## h-boron nitride, point defect Si_{B}, at the measured lattice, charge 0, spin 1/2, about C3v symmetry, nucleus: B with 3 N at 1.45 Å, 4.05 Å from the atom with the most spin, mean of 3 alike
r2SCAN on HSE06 geometries results
remark: in a test radical the isotropic part was over 25% off the all-electron value
isotropic hyperfine parameter a for ¹¹B: -0.16 MHz
dipolar hyperfine coupling T of ¹¹B (A∥ = a_iso + 2T): 0.45 MHz